Calculated properties

- monoclinic HfO2, Ir_i center, charge 0, spin 1/2, about C1 symmetry, nucleus: O with 3 Hf at 2.13 to 2.22 Å and 1 Ir at 2.15 Å, 2.15 Å from the atom with the most spin: PBEsol on HSE06 geometries (remark: this charge is never the stable one) isotropic ¹⁷O hyperfine coupling a -38.1 MHz, axial ¹⁷O hyperfine coupling b (A∥ = a + 2b) -20.9 MHz, quadrupole coupling eQVzz/h of ¹⁷O -3.93 MHz, net spin on the atom (in its Voronoi cell) 0.131 electrons
- sapphire (Al2O3), C_Al-La_Al, charge 0, spin 1/2, about C1 symmetry, nucleus: O with 3 Al at 1.79 to 1.84 Å, 2.45 Å from the atom with the most spin: DD-PBE0 on HSE06 geometries isotropic ¹⁷O hyperfine coupling a -19.5 MHz, axial ¹⁷O hyperfine coupling b (A∥ = a + 2b) -5.34 MHz, quadrupole coupling eQVzz/h of ¹⁷O 3.79 MHz, net spin on the atom (in its Voronoi cell) 0.032 electrons